Simulation summary

Ga3AlN4 in R3m by HSEsol+SOC => cell volume per atom 10.9 Å³/atom
AuC2N3 in Cmcm, No. 63, +1.2% biaxial strain in the (001) plane by r²SCAN+D3(BJ) => ΔE vs. the undeformed cell 0.423 meV atom⁻¹, mean in-plane stress σ∥ (positive = tensile) 0.402 GPa